DFT results

crystal; theory; work of separation [J/m²]; shortest distance across [Å]; interface dipole [eV]
CdTe(111)B grown on Sr2Ge(010); r2SCAN+rVV10; 1.28; 2.70; 2.42
hexagonal CdSe(0001)A grown on Al5C3N(0001); r2SCAN+rVV10; 0.52; 2.73; 0.93
P63/mmc BaNiO3(10-10) on P42/mnm TiO2(101); r2SCAN+rVV10; 0.63; 2.35; -2.37
HfSe3(001) grown on In4Sn3O12(001); r2SCAN+rVV10; 0.37; 3.01; -0.52